Simulation summary

At the transition-state theory on r²SCAN+rVV10 level, the reaction [C2H5O]* + Hf(NMe2)4 → NMe2* + [C2H5O]Hf(NMe2)3 (Hf(NMe2)4 = tetrakis(dimethylamido)hafnium) at a full inhibitor layer of ethanol (bound by EtOH + OH* → C2H5O* + H2O; 4.7 per nm²) on a-Ta₂O₅ slab with 4.7 surface OH per nm² (lateral cell area 1.27 nm², under 10 Pa of gas) (remark: not checked against measurements; from a constrained structure, not a true saddle; in the adsorbed product the ligand only bridges to the surface; one patch of a glass that a learned potential made; the products lie above the transition state; the slab has a lower form; with estimated vibrations) shows a log10 of the site-normalized net reaction rate in s⁻¹ at 150 °C, with competing channels neglected of -4.5, a log10 of the site-normalized net reaction rate in s⁻¹ at 250 °C, with competing channels neglected of -4.9 and a log10 of the site-normalized net reaction rate in s⁻¹ at 350 °C, with competing channels neglected of -5.2.

According to transition-state theory on rev-vdW-DF2//r²SCAN+rVV10, the reaction Ru(tmm)(CO)3 → Ru(tmm)(CO)2* + CO (Ru(tmm)(CO)3 = tricarbonyl(trimethylenemethane)ruthenium) at a full inhibitor layer of aniline (bound by aniline + OH* → C6H6N* + H2O; 2.7 per nm²) on a-TiO₂ slab with 4.1 surface OH per nm² (lateral cell area 1.46 nm², under 10 Pa of gas) (remark: not checked against measurements; from a constrained structure, not a true saddle; one patch of a glass that a learned potential made; with estimated vibrations) has a log10 of the site-normalized net reaction rate in s⁻¹ at 150 °C, with competing channels neglected of -12.8, a log10 of the site-normalized net reaction rate in s⁻¹ at 250 °C, with competing channels neglected of -10.5 and a log10 of the site-normalized net reaction rate in s⁻¹ at 350 °C, with competing channels neglected of -9.0.

According to transition-state theory on rev-vdW-DF2//r²SCAN+rVV10, the reaction MoCl5 → MoCl4* + Cl* on bare WC(0001), ending in W (lateral cell area 0.88 nm², under 10 Pa of gas) (remark: this method missed its lab check on sticking probabilities; a lower, reacted state exists; an upper limit; no saddle was found; the adsorbed molecule has a nearly broken bond) has a log10 of the site-normalized net reaction rate in s⁻¹ at 150 °C, with competing channels neglected of 4.2, a log10 of the site-normalized net reaction rate in s⁻¹ at 250 °C, with competing channels neglected of 4.1, a log10 of the site-normalized net reaction rate in s⁻¹ at 350 °C, with competing channels neglected of 4.1 and a log10 of the site-normalized net reaction rate in s⁻¹ at 450 °C, with competing channels neglected of 4.1.

At the transition-state theory on ωB97M-V//r²SCAN+rVV10 level, the reaction Si-H* + HfCp2Cl2 → Si-Cl* + HfH(C5H5)2Cl (HfCp2Cl2 = dichlorobis(cyclopentadienyl)hafnium) on Si(100)-(2×1):H with one H per dimer atom (lateral cell area 1.18 nm², under 10 Pa of gas) (remark: r2SCAN+rVV10 missed its lab check on sticking probabilities) shows a log10 of the site-normalized net reaction rate in s⁻¹ at 150 °C, with competing channels neglected of -10.4, a log10 of the site-normalized net reaction rate in s⁻¹ at 250 °C, with competing channels neglected of -8.7, a log10 of the site-normalized net reaction rate in s⁻¹ at 350 °C, with competing channels neglected of -7.5 and a log10 of the site-normalized net reaction rate in s⁻¹ at 450 °C, with competing channels neglected of -6.7.

At the transition-state theory on optB88-vdW//r²SCAN+rVV10 level, the reaction C3H7Cl2Si* + H* → C3H8 + Cl2Si* at a full inhibitor layer of trichloro(propyl)silane (bound by Si(nPr)Cl3 + H* → SiC3H7Cl2* + HCl; 2.7 per nm²) on amorphous Al2O3 with 7.2 OH per nm² (1.11 nm² cell) (remark: r2SCAN+rVV10 missed its lab check on layers' densities and losses; a lower path may exist; one patch of a glass that a learned potential made; the loss may only thin the layer; the saddle may be that of another motion; the slab has a lower form; with estimated vibrations) shows a log10 of the site-normalized net reaction rate in s⁻¹ at 150 °C, with competing channels neglected of -13.6, a log10 of the site-normalized net reaction rate in s⁻¹ at 250 °C, with competing channels neglected of -8.6, a log10 of the site-normalized net reaction rate in s⁻¹ at 350 °C, with competing channels neglected of -5.2 and a log10 of the site-normalized net reaction rate in s⁻¹ at 450 °C, with competing channels neglected of -2.8.

At the transition-state theory on rev-vdW-DF2//r²SCAN+rVV10 level, the reaction [C2H5O]* + Ru(tmm)(CO)3 → [C2H5O]Ru(tmm)(CO)2* + CO (Ru(tmm)(CO)3 = tricarbonyl(trimethylenemethane)ruthenium) at a full inhibitor layer of ethanol (bound by EtOH → C2H5O* + ½ H2; 6.7 per nm²), less one molecule per cell, on bare W(110) (1.48 nm² cell, gas at 10 Pa) (remark: not checked against measurements; from a constrained structure, not a true saddle; the final products' energy is unknown; the reference layer relaxed to a lower form; with estimated vibrations) shows a log10 of the site-normalized net reaction rate in s⁻¹ at 150 °C, with competing channels neglected of -50.4, a log10 of the site-normalized net reaction rate in s⁻¹ at 250 °C, with competing channels neglected of -41.5 and a log10 of the site-normalized net reaction rate in s⁻¹ at 350 °C, with competing channels neglected of -35.3.

According to transition-state theory on rev-vdW-DF2//r²SCAN+rVV10, the reaction C5HF6O2* + H* → Hhfac at a full inhibitor layer of hexafluoroacetylacetone (enol) (bound by Hhfac + NH2* → C5HO2F6* + NH3; 1.7 per nm²) on non-crystalline Si₃N₄ with 4.3 surface NH₂ and 4.3 surface NH per square nanometer (A = 1.16 nm² per cell) (remark: r2SCAN+rVV10 missed its lab check on layers' densities and losses; its edge-sharing tetrahedra may be unusually reactive; one patch of a glass that a learned potential made; the slab has a lower form) has a log10 of the site-normalized net reaction rate in s⁻¹ at 150 °C, with competing channels neglected of -28.5, a log10 of the site-normalized net reaction rate in s⁻¹ at 250 °C, with competing channels neglected of -20.5, a log10 of the site-normalized net reaction rate in s⁻¹ at 350 °C, with competing channels neglected of -15.1 and a log10 of the site-normalized net reaction rate in s⁻¹ at 450 °C, with competing channels neglected of -11.2.

At the transition-state theory on rev-vdW-DF2//r²SCAN+rVV10 level, the reaction Co(CO)3(NO) → Co(CO)3* + NO* on bare Cu(111) slab (lateral cell area 0.88 nm², under 10 Pa of gas) (remark: this method missed its lab check on sticking probabilities; a structure isn't fully relaxed; the product can fall back, so it assumes a further step that takes 1 s; with estimated vibrations) shows a log10 of the site-normalized net reaction rate in s⁻¹ at 150 °C, with competing channels neglected of -4.1, a log10 of the site-normalized net reaction rate in s⁻¹ at 250 °C, with competing channels neglected of -5.8, a log10 of the site-normalized net reaction rate in s⁻¹ at 350 °C, with competing channels neglected of -7.0 and a log10 of the site-normalized net reaction rate in s⁻¹ at 450 °C, with competing channels neglected of -7.7.

According to transition-state theory on rev-vdW-DF2//r²SCAN+rVV10, the reaction Ru(tmm)(CO)3 → Ru(tmm)(CO)2* + CO (Ru(tmm)(CO)3 = tricarbonyl(trimethylenemethane)ruthenium) at a full inhibitor layer of CF3COOH (bound by CF3COOH + OH* → C2O2F3* + H2O; 3.4 per nm²), less one molecule per cell, on a-SiO₂ slab with 4.1 surface OH per nm² (lateral cell area 1.45 nm², under 10 Pa of gas) (remark: not checked against measurements; an unconfirmed saddle; one patch of a glass that a learned potential made; the slab has a lower form; with estimated vibrations) has a log10 of the site-normalized net reaction rate in s⁻¹ at 150 °C, with competing channels neglected of -18.9, a log10 of the site-normalized net reaction rate in s⁻¹ at 250 °C, with competing channels neglected of -15.6 and a log10 of the site-normalized net reaction rate in s⁻¹ at 350 °C, with competing channels neglected of -13.3.

According to transition-state theory on HSE06-D3(BJ)//r²SCAN+rVV10, the reaction [C5H13O2Si]* + Ru(EtCp)2 → EtCp* + [C5H13O2Si]Ru(EtCp)* (Ru(EtCp)2 = bis(ethylcyclopentadienyl)ruthenium) at a full inhibitor layer of trimethoxy(propyl)silane (bound by Si(nPr)(OMe)3 + H* → SiC5H13O2* + CH4O; 2.3 per nm²) on monoclinic ZrO₂(1̄11), hydroxylated (4.5 bridging OH per nm²) (lateral cell area 1.33 nm², under 10 Pa of gas) (remark: not checked against measurements; from a constrained structure, not a true saddle; its electronic state is in doubt; the final products' energy is unknown; with estimated vibrations) has a log10 of the site-normalized net reaction rate in s⁻¹ at 150 °C, with competing channels neglected of -58.8, a log10 of the site-normalized net reaction rate in s⁻¹ at 250 °C, with competing channels neglected of -48.0 and a log10 of the site-normalized net reaction rate in s⁻¹ at 350 °C, with competing channels neglected of -40.5.

At the transition-state theory on HSE06-D3(BJ)//r²SCAN+rVV10 level, the reaction O-H* + SiMe3(NMe2) → O-SiMe3* + HNMe2 (SiMe3(NMe2) = (dimethylamino)trimethylsilane) on amorphous WO3 with 4.1 OH per nm² (a model of tungsten's native oxide) (1.46 nm² cell, gas at 10 Pa) (remark: r2SCAN+rVV10 missed its lab check on sticking probabilities; a higher saddle may lie on the way; a lower path may exist; no saddle was found; one patch of a glass that a learned potential made; with estimated vibrations) shows a log10 of the site-normalized net reaction rate in s⁻¹ at 150 °C, with competing channels neglected of 4.4, a log10 of the site-normalized net reaction rate in s⁻¹ at 250 °C, with competing channels neglected of 4.3, a log10 of the site-normalized net reaction rate in s⁻¹ at 350 °C, with competing channels neglected of 4.2 and a log10 of the site-normalized net reaction rate in s⁻¹ at 450 °C, with competing channels neglected of 3.8.

According to transition-state theory on r²SCAN+rVV10, the reaction AlMe2(OiPr) → AlMe(OiPr)* + Me* (AlMe2(OiPr) = isopropoxodimethylaluminium) at a full inhibitor layer of acetylacetone (enol) (bound by Hacac → C5H7O2* + ½ H2; 2.5 per nm²), less one molecule per cell, on bare Ru(0001) slab (lateral cell area 1.57 nm², under 10 Pa of gas) (remark: not checked against measurements; other bonds change too; with estimated vibrations) has a log10 of the site-normalized net reaction rate in s⁻¹ at 150 °C, with competing channels neglected of 4.4, a log10 of the site-normalized net reaction rate in s⁻¹ at 250 °C, with competing channels neglected of 4.3 and a log10 of the site-normalized net reaction rate in s⁻¹ at 350 °C, with competing channels neglected of 4.3.

According to transition-state theory on rev-vdW-DF2//r²SCAN+rVV10, the reaction O-H* + Ru(tmm)(CO)3 → O-Ru(CO)3(tmm·H)* (Ru(tmm)(CO)3 = tricarbonyl(trimethylenemethane)ruthenium) on 4H-SiC(0001) surface with one OH group bonded to each topmost Si (lateral cell area 0.98 nm², under 10 Pa of gas) (remark: this method missed its lab check on sticking probabilities; on the hexagonally stacked one of this polytype's two terraces; the product can fall back, so it assumes a further step that takes 1 s; with estimated vibrations) has a log10 of the site-normalized net reaction rate in s⁻¹ at 150 °C, with competing channels neglected of -22.8, a log10 of the site-normalized net reaction rate in s⁻¹ at 250 °C, with competing channels neglected of -20.9, a log10 of the site-normalized net reaction rate in s⁻¹ at 350 °C, with competing channels neglected of -19.6 and a log10 of the site-normalized net reaction rate in s⁻¹ at 450 °C, with competing channels neglected of -18.6.

According to transition-state theory on r²SCAN+rVV10, the reaction C4H10O3P* + H2 → BuPO3H2 + H* at a full inhibitor layer of butylphosphonic acid (bound by BuPO3H2 + OH* → PC4H10O3* + H2O; 3.3 per nm²) on a-HfO₂ slab with 6.7 surface OH per nm² (lateral cell area 1.19 nm², under 10 Pa of gas) (remark: this method missed its lab check on layers' densities and losses; one patch of a glass that a learned potential made; the loss may only thin the layer) has a log10 of the site-normalized net reaction rate in s⁻¹ at 150 °C, with competing channels neglected of -34.8, a log10 of the site-normalized net reaction rate in s⁻¹ at 250 °C, with competing channels neglected of -26.1, a log10 of the site-normalized net reaction rate in s⁻¹ at 350 °C, with competing channels neglected of -20.2 and a log10 of the site-normalized net reaction rate in s⁻¹ at 450 °C, with competing channels neglected of -16.0.

According to transition-state theory on rev-vdW-DF2//r²SCAN+rVV10, the reaction [O]* + MoO2Cl2 → Cl* + [O]MoO2Cl* at a full inhibitor layer of acetic acid (bound by AcOH → C2H3O* + O* + ½ H2; 3.9 per nm²) on bare Mo(110) slab (lateral cell area 1.54 nm², under 10 Pa of gas) (remark: not checked against measurements; an unconfirmed saddle; the product can fall back, so it assumes a further step that takes 1 s; with estimated vibrations) has a log10 of the site-normalized net reaction rate in s⁻¹ at 250 °C, with competing channels neglected of -4.5, a log10 of the site-normalized net reaction rate in s⁻¹ at 400 °C, with competing channels neglected of -5.6 and a log10 of the site-normalized net reaction rate in s⁻¹ at 550 °C, with competing channels neglected of -7.1.

At the transition-state theory on r²SCAN+rVV10 level, the reaction [C4H9O3P]H* + HfCl4 → [C4H9O3P]HfCl3* + HCl at a full inhibitor layer of butylphosphonic acid (bound by BuPO3H2 → PC4H10O3* + ½ H2; 5.6 per nm²), less one molecule per cell, on clean TiN(100) (lateral cell area 1.78 nm², under 10 Pa of gas) (remark: not checked against measurements; an unconfirmed saddle; the separated products may be too high; with estimated vibrations) shows a log10 of the site-normalized net reaction rate in s⁻¹ at 150 °C, with competing channels neglected of -15.8, a log10 of the site-normalized net reaction rate in s⁻¹ at 250 °C, with competing channels neglected of -12.9 and a log10 of the site-normalized net reaction rate in s⁻¹ at 350 °C, with competing channels neglected of -11.0.

According to transition-state theory on r²SCAN+rVV10, the reaction O-H* + Ru(EtCp)2 → O-Ru(EtCp)* + EtCpH (Ru(EtCp)2 = bis(ethylcyclopentadienyl)ruthenium) on wurtzite-structure (B4) CoO(0001) with 5.7 bridging OH per nm², standing in for the native oxide of cobalt (lateral cell area 1.40 nm², under 10 Pa of gas) (remark: this method missed its lab check on sticking probabilities) has a log10 of the site-normalized net reaction rate in s⁻¹ at 150 °C, with competing channels neglected of -9.9, a log10 of the site-normalized net reaction rate in s⁻¹ at 250 °C, with competing channels neglected of -8.2, a log10 of the site-normalized net reaction rate in s⁻¹ at 350 °C, with competing channels neglected of -7.0 and a log10 of the site-normalized net reaction rate in s⁻¹ at 450 °C, with competing channels neglected of -6.2.